DFT-r2SCAN run on zinc-blende MgSe [F-43m], +3% biaxial strain in the (001) plane finished: low-frequency dielectric constant = 6.9
DFT-PBEsol run on CsRbHCl [#160] finished: low-frequency dielectric constant = 7.2
DFT-r2SCAN run on NaTlSeS2 [#9] finished: low-frequency dielectric constant = 16.4
DFT-r2SCAN run on double perovskite NaLa2TaO6, uniaxial strain ε = +3% along [100] finished: low-frequency dielectric constant = 30.1